Compound	Space group	System	Functional	Remark	Harmonic wavenumber [cm-1]
disilicon dinitride oxide	Cmc2_1	F_O-H_i associate, charge -2, C1 symmetry, local vibrational mode: the only one, mainly a stretch of Si-H	PBEsol at r2SCAN's lattice	the structure may be metastable in r2SCAN	1691